We ran PBEsol on InAl5As3P3 (space group P3m1) (ε_[11-20] = -0.75%, uniaxial) and found that its volume is 22.4 Å³/atom.
When InGa4P3Sb2 (space group Imm2) (at the lattice parameters of InGa4As3Sb2) is calculated with HSE06, the calculated band gap is 0.46 eV.